When a Mg-on-Lu substitution in M'-lutetium orthotantalate is calculated with r2SCAN with HSE06 band edges (remark: further charges may be stable), the trap level Et − Ev (-1/0) is 0.88 eV and the trap depth Ec − Et (-1/0) is 4.87 eV.
We ran r²SCAN on the (110) surface of Zr3TiO (Pm-3m) (ending in half a plane of Zr over ZrTiO) and found that its specific surface energy is 2.0 J/m2.